We ran LDA on RhCo (Pmmn) and found that its density of states within about 0.2 eV of the Fermi level is 1.424 states/eV per atom, its mean Fermi velocity is 2.703 10⁵ m/s, its spin polarisation near the Fermi level is 8.37 %, its shear modulus (Hill average) is 121.8 GPa, its Young's modulus (Hill average) is 317.8 GPa and its largest spin moment on one atom is 1.445 μB.
When Ag2Cd (Immm) is calculated with PBEsol, the density of states within about 0.2 eV of the Fermi level is 0.303 states/eV per atom.